DFT results

- TiNb3Li4 (space group Im-3m), -2% biaxial strain in the (111) plane: MACE-MPA-0 (machine-learned potential) lowest optical phonon at the zone centre (negative if imaginary) 35.18 cm⁻¹
- CoCu2Ni2 (space group R3m), -1% biaxial strain in the (0001) plane: DFT-PBEsol strain normal to the (0001) plane 0.635 %
- N2VW (space group Pmm2), +2.4% biaxial strain in the (001) plane: TPSS computed band gap 0.00 eV
- Al6TaTi (space group Cmmm): DFT-PBEsol volume 15.6 Å³ per atom
- ordered Sc0.75Al0.25N (space group Cmmm), +0.8% biaxial strain in the (001) plane: RPBE volume 11.1 Å³ per atom
- ordered In0.5Al0.5Bi (space group P-4m2), +2.4% biaxial strain in the (001) plane: PET-MAD-S 1.6 (machine-learned potential) energy relative to the unstrained cell 7.184 meV/atom, mean in-plane stress, positive in tension 1.350 GPa
- CoGe6NiRu (space group P3m1): DFT-PBE density of states within about 0.2 eV of the Fermi level 0.451 states/eV per atom
- PbTe2Zn (space group R-3m): MACE-MPA-0 (machine-learned potential) elastic constant C44 18.28 GPa, Poisson's ratio (Hill average) 0.393, longitudinal speed of sound in a polycrystal 2.814 km/s, transverse speed of sound in a polycrystal 1.182 km/s, elastic Debye temperature 129.3 K
- GeO6Sr2Ti (space group Fm-3m), on the lattice of Sr2ZrGeO6: B3LYP computed band gap 4.28 eV
- GeSi5 (space group Pmma), at 4.5 GPa: DFT-PBE lattice constant a 11.53 Å, lattice constant b 3.843 Å, lattice constant c 5.424 Å, density 2.944 g/cm³, mean distance to the nearest neighbour 2.340 Å, shortest distance from Ge to its first shell of neighbours 2.378 Å
- AlSnTi4W2 (space group R-3m): DFT-PBEsol density of states within about 0.2 eV of the Fermi level 0.496 states/eV per atom
- InNPSc (space group P3m1): DFT-PBEsol hole mass (harmonic mean over directions) 0.309 m_e